Simulation summary

the aqueous oxidation of the Si-H bond of SiH(SiH3)2-H (a cluster model of silicon) by H2O2, 4 further explicit waters, etchant at 1 mol/L, multistep oxidation / ωB97M-V/C-PCM//B3LYP-D4 (remark: this method missed its lab check; in ωB97M-V/SMD it lies below a neighboring minimum, so is no barrier from that side) / Gibbs energy of the first transition state relative to the separated reactants (Si-O forms and 2 H transfers, 25 °C): 102.0 kJ/mol
the aqueous cleavage of the Ge-Si bond of Ge(SiH3)2(OH)-SiH3 (a cluster model of SiGe) by water (helped by NH3), 3 further explicit waters, etchant at 1 mol/L, associative path / r2SCAN-D4/SMD//B3LYP-D4 (remark: this method missed its lab check; in ωB97M-V/SMD it lies below a neighboring minimum, so is no barrier from that side) / Gibbs energy of the first transition state relative to the separated reactants (Ge-O forms and H transfer, 25 °C): 36.1 kJ/mol
aqueous reaction of HCl with the Al-silicate model cluster [Al(OH)3-OSi(OH)3]⁻ to break the Al-O bond, 3 further explicit waters, etchant at 1 mol/L, its parts already together, a path on which the metal first binds the new group / PBE0-D3(BJ)/SMD//B3LYP-D4 (remark: this method missed its lab check; includes the metal's uptake of water; the metal may hold too few waters; forms with a further bridge, which can be much lower, were left out) / Gibbs energy of the first transition state relative to the separated reactants (Al-Cl forms and H transfer, 25 °C): 10.3 kJ/mol
the aqueous oxidation of the Si-H bond of SiH(SiH3)2-H (a cluster model of silicon) by HO2⁻, no further explicit waters, etchant at 1 mol/L, multistep oxidation / DLPNO-CCSD(T)/CBS//B3LYP-D4 plus ωB97M-V/SMD solvation (remark: this method missed its lab check; in ωB97M-V/SMD it lies below a neighboring minimum, so is no barrier from that side; with so few waters the separated reactants lie too high, so the etchant seems too reactive) / Gibbs energy of the first transition state relative to the separated reactants (Si-O forms, 25 °C): 25.8 kJ/mol
SiF3-CH2Cl cluster (modelling a low-k film, as deposited or after a plasma) undergoing Si-C bond cleavage by OH⁻ in water, 3 further explicit waters, etchant at 1 mol/L, associative path / LC-ωPBE-D3(BJ)/SMD//B3LYP-D4 (remark: this method missed its lab check; no saddle was found, so a constrained structure stands in for it; in ωB97M-V/SMD it lies below a neighboring minimum, so is no barrier from that side) / Gibbs energy of the first transition state relative to the separated reactants (Si-O forms and H transfer, 25 °C): 33.0 kJ/mol
aqueous Al(OH)2(H2O)-PH2 + H3PO4 reaction (Al–P cleavage, AlP cluster model), 3 further explicit waters, etchant at 1 mol/L, a path on which the metal first binds the new group / LC-ωPBE-D3(BJ)/SMD//B3LYP-D4 (remark: this method missed its lab check; in ωB97M-V/SMD it lies below a neighboring minimum, so is no barrier from that side; includes the metal's uptake of water; the metal may hold too few waters) / Gibbs energy of the first transition state relative to the separated reactants (Al-O forms and H transfer, 25 °C): -3.4 kJ/mol / Gibbs energy of the second transition state relative to the separated reactants (3 H transfers, 25 °C): -3.7 kJ/mol / Gibbs energy of the fourth transition state relative to the separated reactants (Al-P breaks, 25 °C): -95.4 kJ/mol
oxidation of the Si-Si bond in the silicon cluster model Si(SiH3)F2-SiH3 by H2O2 in aqueous solution, 2 further explicit waters, etchant at 1 mol/L, multistep oxidation / LC-ωPBE-D3(BJ)/SMD//B3LYP-D4 (remark: this method missed its lab check; in ωB97M-V/SMD it lies below a neighboring minimum, so is no barrier from that side) / Gibbs energy of the first transition state relative to the separated reactants (Si-O forms and H transfer, 25 °C): 38.1 kJ/mol
the aqueous cleavage of the Si-O bond of SiF3-OSiH3 (a cluster model of SiO2) by water, 1 further explicit water, in pure water, associative path / DLPNO-CCSD(T)/CBS//B3LYP-D4 plus ωB97M-V/SMD solvation (remark: this method missed its lab check; no saddle was found, so a constrained structure stands in for it) / Gibbs energy of the first transition state relative to the separated reactants (Si-O forms, 25 °C): 22.5 kJ/mol
the aqueous cleavage of the Si-O bond of Si((CH2)3NH2)(OH)2-OSiH3 (a cluster model of a low-k film or a silane's monolayer) by water (helped by H3PO4), 3 further explicit waters, etchant at 1 mol/L, associative path / PBE0-D3(BJ)/SMD//B3LYP-D4 (remark: this method missed its lab check; in ωB97M-V/SMD it lies below a neighboring minimum, so is no barrier from that side) / Gibbs energy of the first transition state relative to the separated reactants (Si-O forms and H transfer, 25 °C): 31.9 kJ/mol
aqueous cleavage of the Ge-O bond of Ge(OH)F2-OSiH3 (a cluster model of SiGe's oxide) by H2O2 with its O-O bond intact, 3 further explicit waters, etchant at 1 mol/L, associative path / r2SCAN-D4/SMD//B3LYP-D4 (remark: this method missed its lab check; no saddle was found, so a constrained structure stands in for it; in ωB97M-V/SMD it lies below a neighboring minimum, so is no barrier from that side) / Gibbs energy of the first transition state relative to the separated reactants (Ge-O forms, 25 °C): 18.7 kJ/mol
H3O⁺-mediated Si–O bond hydrolysis in SiF3–OSi(OH)3 (SiO2 cluster model) in aqueous solution, 6 further explicit waters, etchant at 1 mol/L, associative path / PBE0-D3(BJ)/SMD//B3LYP-D4 (remark: this method missed its lab check; no saddle was found, so a constrained structure stands in for it; probably too high, as the hydronium must stay beside the bond) / Gibbs energy of the first transition state relative to the separated reactants (Si-O forms and H transfer, 25 °C): 33.0 kJ/mol
hydrolytic Si–O bond scission of Si(OH)3-OH by H3O⁺ in aqueous acid, 4 further explicit waters, etchant at 1 mol/L, associative path / DLPNO-CCSD(T)/CBS//B3LYP-D4 plus ωB97M-V/SMD solvation (remark: this method missed its lab check; in ωB97M-V/SMD it lies below a neighboring minimum, so is no barrier from that side; probably too high, as the hydronium must stay beside the bond) / Gibbs energy of the first transition state relative to the separated reactants (Si-O forms and H transfer, 25 °C): 65.9 kJ/mol
the aqueous cleavage of the Si-N bond of SiF3-N(SiH3)2 (a cluster model of silicon nitride) by OH⁻, 1 further explicit water, etchant at 1 mol/L, associative path / PBE0-D3(BJ)/SMD//B3LYP-D4 (remark: this method missed its lab check; no saddle was found, so a constrained structure stands in for it; with so few waters the separated reactants lie too high, so the etchant seems too reactive) / Gibbs energy of the first transition state relative to the separated reactants (Si-O forms and H transfer, 25 °C): 32.3 kJ/mol
the aqueous cleavage of the Si-N bond of Si(CH3)(NH2)2-NHSiH3 (a cluster model of SiCN) by two HF, 3 further explicit waters, etchant at 1 mol/L, its parts already together, associative path / LC-ωPBE-D3(BJ)/SMD//B3LYP-D4 (remark: this method missed its lab check; in ωB97M-V/SMD it lies below a neighboring minimum, so is no barrier from that side) / Gibbs energy of the first transition state relative to the separated reactants (Si-F forms, 25 °C): -3.8 kJ/mol / Gibbs energy of the second transition state relative to the separated reactants (2 H transfers, 25 °C): -40.8 kJ/mol
hydrolysis of the Si–C bond in Si(OH)3-CH2SiH3 (a cluster model of SiC or SiCO) by water in aqueous solution, 6 further explicit waters, in pure water, associative path / r2SCAN-D4/SMD//B3LYP-D4 (remark: this method missed its lab check; in ωB97M-V/SMD it lies below a neighboring minimum, so is no barrier from that side) / Gibbs energy of the first transition state relative to the separated reactants (Si-O forms, 25 °C): 61.2 kJ/mol
aqueous cleavage of the Si-O bond of Si(CH3)2-O in the ring Si(CH3)2O(SiH2O) (a cluster model of a low-k organosilicate) by F⁻, 3 further explicit waters, etchant at 1 mol/L, associative path / DLPNO-CCSD(T)/CBS//B3LYP-D4 plus ωB97M-V/SMD solvation (remark: this method missed its lab check) / Gibbs energy of the first transition state relative to the separated reactants (Si-F forms, 25 °C): 39.2 kJ/mol / Gibbs energy of the intermediate relative to the separated reactants (adduct, 25 °C): 4.2 kJ/mol / Gibbs energy of the second transition state relative to the separated reactants (Si-O breaks, 25 °C): 8.1 kJ/mol / Gibbs energy of the product complex relative to the separated reactants (25 °C): -63.6 kJ/mol
oxidation of the Ge-Ge bond in the GeH(GeH3)(OH)-GeH3 cluster (a model for germanium) by H2O2 in the presence of HF in aqueous medium, 3 further explicit waters, etchant at 1 mol/L, its parts already together, multistep oxidation / PBE0-D3(BJ)/SMD//B3LYP-D4 (remark: this method missed its lab check; no saddle was found, so a constrained structure stands in for it) / Gibbs energy of the first transition state relative to the separated reactants (Ge-O forms and H transfer, 25 °C): 59.3 kJ/mol
the aqueous cleavage of the Si-Ge bond of Si(OH)3-Ge(SiH3)3 (a cluster model of SiGe) by water, 3 further explicit waters, in pure water, associative path / ωB97M-V/C-PCM//B3LYP-D4 (remark: this method missed its lab check; in ωB97M-V/SMD it lies below a neighboring minimum, so is no barrier from that side) / Gibbs energy of the first transition state relative to the separated reactants (Si-O forms, 25 °C): 55.7 kJ/mol / Gibbs energy of the third transition state relative to the separated reactants (H transfer, 25 °C): 40.3 kJ/mol
aqueous cleavage of the Si-H bond of SiF3-H by F⁻ with NH4⁺, 3 further explicit waters, etchant at 1 mol/L, its parts already together, associative path / LC-ωPBE-D3(BJ)/SMD//B3LYP-D4 (remark: this method missed its lab check; no saddle was found, so a constrained structure stands in for it; in ωB97M-V/SMD it lies below a neighboring minimum, so is no barrier from that side) / Gibbs energy of the first transition state relative to the separated reactants (Si-F forms, 25 °C): 28.6 kJ/mol
the aqueous cleavage of the Ge-Ge bond of Ge(GeH3)2(OH)-GeH3 (a cluster model of germanium) by HF with H3O⁺, 3 further explicit waters, etchant at 1 mol/L, its parts already together, associative path / LC-ωPBE-D3(BJ)/SMD//B3LYP-D4 (remark: this method missed its lab check; a structure keeps a stray imaginary mode) / Gibbs energy of the first transition state relative to the separated reactants (Ge-F forms and H transfer, 25 °C): 19.2 kJ/mol
oxidation reaction between H2O2(aq) and the silicon-carbon bond of Si(OH)F2-CH3 (cluster representation of a low-permittivity organosilicate), 3 further explicit waters, etchant at 1 mol/L, multistep oxidation / ωB97M-V/SMD//B3LYP-D4 (remark: this method missed its lab check; in ωB97M-V/SMD it lies below a neighboring minimum, so is no barrier from that side) / Gibbs energy of the first transition state relative to the separated reactants (Si-O forms and H transfer, 25 °C): 52.0 kJ/mol
hydrolysis of the Si–H bond of the silicon cluster model SiH(SiH3)(OH)-H in water, 3 further explicit waters, in pure water, associative path / r2SCAN-D4/SMD//B3LYP-D4 (remark: this method missed its lab check; in ωB97M-V/SMD it lies below a neighboring minimum, so is no barrier from that side) / Gibbs energy of the first transition state relative to the separated reactants (Si-O forms and 2 H transfers, 25 °C): 72.7 kJ/mol
reaction in which ClO⁻ in water oxidizes the silicon–silicon bond of the Si model cluster SiF3-SiH3, 3 further explicit waters, etchant at 1 mol/L, multistep oxidation / ωB97M-V/SMD//B3LYP-D4 (remark: this method missed its lab check; no saddle was found, so a constrained structure stands in for it) / Gibbs energy of the first transition state relative to the separated reactants (Si-O forms and H transfer, 25 °C): 37.9 kJ/mol
aqueous Y(OH)F(H2O)-OY(OH)2(H2O) + HF reaction (Y–O cleavage, Y2O3 cluster model), 3 further explicit waters, etchant at 1 mol/L, a path on which the metal first binds the new group / LC-ωPBE-D3(BJ)/SMD//B3LYP-D4 (remark: this method missed its lab check; includes the metal's uptake of water; the metal may hold too few waters; forms with a further bridge, which can be much lower, were left out) / Gibbs energy of the first transition state relative to the separated reactants (Y-F forms, 25 °C): -83.9 kJ/mol / Gibbs energy of the intermediate relative to the separated reactants (with the bond whole and a new group other than water on the metal, 25 °C): -124.0 kJ/mol / Gibbs energy of the second transition state relative to the separated reactants (Y-O breaks, 25 °C): -94.1 kJ/mol / Gibbs energy of the product complex relative to the separated reactants (25 °C): -99.8 kJ/mol